First-principles data

Within HSE06, sodium lithium barium phosphide (Na₂Li₂BaP₂) [R3̄m] is found to have an effective mass of electrons of 0.40 m_e.
rhombohedral perovskite LaCuO₃ (biaxially strained by -0.5% in the (101̄0) plane) was studied in PBEsol, where its electronic DOS in a window of about ±0.2 eV centered on the Fermi energy equals 0.270 states/eV per atom, its energy relative to the unstrained structure equals 0.365 meV atom⁻¹ and its average in-plane normal stress (+ tensile, − compressive) equals -1.160 GPa.
intermetallic SrZn₂Al₂ [I4/mmm] (cell parameters taken from LaZn₂Al₂) was studied in LDA, where its electronic DOS in a window of about ±0.2 eV centered on the Fermi energy equals 0.364 states/eV per atom.
SiGe3O8 [P-4] (-2.4% biaxial strain in the (001) plane) was studied in HSE06, where its calculated energy gap equals 6.17 eV.
Within SevenNet-l3i5 (machine-learned potential), intermetallic Y₃Cu₂Al [P4/mmm] is found to have an elastic modulus C44 of 23.17 GPa, a ν_VRH of 0.353, a polycrystalline P-wave velocity of 4.341 km s⁻¹, a transverse elastic wave velocity in the polycrystal of 2.071 km s⁻¹ and a Debye temperature Θ_D from the average sound velocity of 247.9 K.
Al₄PAs₂Sb [I4̄] was studied in r2SCAN, where its effective mass of electrons equals 0.29 m_e.
TaWCo6 [P4/mmm] was studied in HSE06 (remark: doubtful: it includes the strain energy of another functional's geometry), where its ΔE_f equals 0.39 eV atom⁻¹.
Mg5S2Te3 [I-4m2] was studied in HSE06, where its effective mass of electrons equals 0.22 m_e.